We ran optB88-vdW//rev-vdW-DF2 on H2_ads → 2 H_ads on Ru(0001) (C2H5 precoverage = 5.9 nm⁻²) (lateral cell area: 1.02 nm²) (remark: the same calculation in rev-vdW-DF2 missed its lab check on clean surfaces' barriers; getting through the layer probably has a higher barrier; no saddle, as the path falls straight to the products) and found that its height of the proposed path's energy maximum above the individually adsorbed products is 0.93 eV and its maximum energy along the proposed reaction path, relative to the gas-phase reactant is -0.05 eV.
We ran RPBE//rev-vdW-DF2 on the reaction Co(CH2CHCH2)* → Co* + CH2CHCH2* on Co/Si-terminated CoSi(100) precovered with 8.5 SiCl per nm² (lateral cell area: 1.17 nm²) (remark: the layer rearranges into a higher form than its reference, and a lower one may exist; the program warned about an electronic state; an adsorbed state may be short-lived; the search may have missed a lower arrangement of the layer; a lower path may have been missed; no saddle, and the path may rise further) and found that its height of the proposed path's energy maximum above the individually adsorbed products is 1.67 eV.
When the loss of one H atom from adsorbed Si2H6 to the Mo(110) surface, leaving SiH3SiH2* and H*, at a N(CH3)2 precoverage of 2.7 per nm² (lateral cell area: 1.12 nm²) is calculated with RPBE//rev-vdW-DF2 (remark: the layer rearranges into a higher form than its reference, and a lower one may exist; an adsorbate has partly split; an adsorbed state may be short-lived; no saddle was found on the path; a reactant or product has no intact minimum; further bonds break past the saddle), the height of the proposed path's energy maximum above the individually adsorbed products is 2.51 eV.
When the reaction NiCl* → Ni* + Cl* on Al/Ni-terminated NiAl(110) precovered with 7.5 AlCl per nm² (lateral cell area: 0.94 nm²) is calculated with rev-vdW-DF2 (remark: this method missed its lab check on clean surfaces' barriers; the layer rearranges into a higher form than its reference, and a lower one may exist; an adsorbed state may be short-lived; the barrier may be far too high, as the top wasn't joined to the reactant; no saddle, as the path falls straight to the products), the height of the proposed path's energy maximum above the individually adsorbed products is 1.30 eV.
When the C54-TiSi2(111) surface step Si2H6(a) → SiH3SiH2(a) + H(a) (Si-terminated, 4.4 CH3CH(CH3)O/nm² preadsorbed) (lateral cell area: 1.36 nm²) is calculated with RPBE//rev-vdW-DF2 (remark: the surface itself rearranges; the layer rearranges into a higher form than its reference, and a lower one may exist; an adsorbed state may be short-lived; the layer has a lower arrangement that the search missed; counts from the reactant's rearranged layer; the top may be too high, as its layer is in a higher form than the reactant's; the search may have missed a lower arrangement of the layer; the barrier may be far too high, as the top wasn't joined to the reactant; no saddle, as the path falls straight to the products; further bonds break past the saddle), the height of the proposed path's energy maximum above the individually adsorbed products is 0.22 eV.
When O3* → O2* + O* on Ir(111) precovered with 5.8 O/nm² (lateral cell area: 1.03 nm²) is calculated with RPBE//rev-vdW-DF2 (remark: no saddle was found on the path), the height of the proposed path's energy maximum above the individually adsorbed products is 1.60 eV and the maximum energy along the proposed reaction path, relative to the gas-phase reactant is -1.47 eV.
We ran r2SCAN+rVV10//rev-vdW-DF2 on the reaction AlH(CH3)2F* → Al(CH3)2F* + H* on Al-terminated RuAl(100) precovered with 13.0 F per nm² (1.07 nm² cell) (remark: the same calculation in rev-vdW-DF2 missed its lab check on clean surfaces' barriers; the layer rearranges into a higher form than its reference, and a lower one may exist; an adsorbed state may be short-lived; the surface itself rearranges; no saddle, and the path may rise further) and found that its height of the proposed path's energy maximum above the individually adsorbed products is 0.81 eV.